According to linear response in r2SCAN, PaPt5Si (P4/mmm) has an EPC constant λ calculated with r2SCAN of 0.48. At the r²SCAN level, scheelite-type thallium perrhenate shows an electron band mass of 1.41 m₀. According to PBEsol, Ni1 Si2 Th1 (Cmcm) has a mean linear thermal expansion coefficient at 300 K (full QHA, PBEsol) of 8.8 ppm/°C and a fraction of the positive thermal expansion canceled by negative-Grüneisen modes at 300 K (PBEsol) of 0.0 %. At the r²SCAN level, Ba2Nb3O7 (P4/mmm) shows a density of 6.76 g/cm³, an E<sub>hull</sub> (compound itself excluded from the hull) of 4 meV/atom, an E<sub>coh</sub> per atom of 6.58 eV atom⁻¹ and a DOS(E<sub>F</sub>) of 0.22 per eV per atom. At the r2SCAN+rVV10 level, Cu1 K1 Te1 (P6<sub>3</sub>/mmc) shows a ΔH<sub>f</sub> of -0.69 eV atom⁻¹. At the phonons alone in PBEsol, at 300 K level, C1 Ti4 (R-3m) shows an electron mean free path λ (300 K) of 3.7 nm. According to r²SCAN, hexagonal lithium phosphide (P6<sub>3</sub>/mmc) has a ΔH<sub>f</sub> of -0.80 eV atom⁻¹. According to PBEsol, Mo1 P2 V1 (P-6m2) has a density of 6.41 g/cm³ and a DOS(E<sub>F</sub>) of 0.59 per eV per atom.